Relaxed structures from a DFT study of the aqueous cleavage of the Si-H bond of Si(SiH3)3-H (a cluster model of silicon) by F⁻; 1 further explicit water

They can include metastable forms and fragments. Learned potentials proposed many of the starting structures.

The reactants' complex (1 F, 12 H, 1 O and 4 Si atoms, charge -1, singlet), relaxed in B3LYP-D4 in a continuum of water:
18
pbc="F F F"
Si 0.872 -1.191 2.13
Si 0.846 0.681 0.733
Si -1.303 1.585 0.595
Si 1.64 0.125 -1.393
H 1.761 1.722 1.316
F -0.77 -1.14 -0.252
O -2.144 -1.097 -2.366
H -0.468 -1.479 2.704
H 1.789 -0.991 3.295
H 1.36 -2.406 1.426
H -1.796 1.633 -0.806
H -1.339 2.993 1.097
H -2.283 0.828 1.417
H 1.982 -1.317 -1.502
H 0.653 0.456 -2.455
H 2.886 0.879 -1.731
H -1.585 -1.094 -1.519
H -2.101 -0.186 -2.69

The products' complex (1 F, 12 H, 1 O and 4 Si atoms, charge -1, singlet), relaxed in B3LYP-D4 in a continuum of water:
18
pbc="F F F"
Si 0.272 -1.134 -1.803
Si -0.397 0.397 0.042
Si 1.115 -0.685 1.489
Si 0.526 2.22 -1.131
H -1.978 -1.613 2.56
F -1.031 1.458 1.333
O -1.994 -0.151 -0.233
H -0.243 -0.743 -3.162
H -0.214 -2.548 -1.645
H 1.749 -1.293 -2.029
H 1.185 -0.196 2.899
H 2.494 -0.554 0.928
H 0.851 -2.153 1.572
H -0.344 2.589 -2.289
H 1.846 1.842 -1.718
H 0.749 3.488 -0.369
H -2.632 0.264 0.368
H -1.954 -1.188 3.191

An intermediate (1 F, 12 H, 1 O and 4 Si atoms, charge -1, singlet), relaxed in B3LYP-D4 in a continuum of water:
18
pbc="F F F"
Si 0.96 -1.841 -0.297
Si 0.58 0.464 -0.45
Si -1.259 1.309 0.727
Si -0.889 0.082 -2.426
H 1.431 1.342 -1.308
F 1.769 0.838 0.946
O 1.271 -0.132 3.392
H -0.348 -2.549 -0.186
H 1.612 -2.354 -1.538
H 1.802 -2.305 0.845
H -1.889 2.447 -0.005
H -2.301 0.247 0.83
H -0.996 1.79 2.116
H -1.378 1.361 -3.047
H -0.199 -0.61 -3.57
H -2.148 -0.72 -2.246
H 0.529 0.398 3.721
H 1.454 0.235 2.495
